DFT results

compound & system & functional & remark & result \\
\hline
clean m-ZrO2(-111) & reaction Zr* + 2 GaCl3(g) → [2 Ga in Zr's place, with 2 Cl adsorbed]* + ZrCl4(g) at a top Zr atom (originally bonded to 6 O), 1.33 nm² surface cell & RPBE//r2SCAN+rVV10 & not checked against measurements & reaction energy ΔE of the surface conversion 0.24 eV \\
non-crystalline In–Ga–Zn oxide with [In]:[Ga]:[Zn] = 2:3:1 & O atom (bonded to 2 Ga and 1 Zn; 1.84 Å from the defect) at interstitial H (charge -1; as a hydroxyl; nearest metals Zn at 2.3 Å, Ga at 2.5 Å, In at 2.7 Å, In at 3.0 Å and Ga at 3.1 Å) & LAK on r2SCAN geometries & such values missed their lab check; a learned potential made the glass; it may ionize in a larger cell; metals trap two of the electrons, and in HSE06 such forms are almost never as stable as charge +1; includes a lasting rearrangement of the glass & C_Q (e²qQ/h) of ¹⁷O -4.84 MHz \\